crystal & space group & system & theory & result & lab value \\
\hline
SrO2 (strontium peroxide) & Immm, orthorhombic & - & DFT-HSE06 & calculated E_g (direct) 4.42 eV; density 4.35 g/cm^3; decomposition energy ΔE_d (compound minus competing phases) 10 meV/atom & SrO2 (tetragonal, I4/mmm): density = 4.78 g/cm³ (298 K) \\
SnWO4 & Pnna & (121) surface & DFT-r2SCAN & surface energy per unit area 0.40 J m⁻² & - \\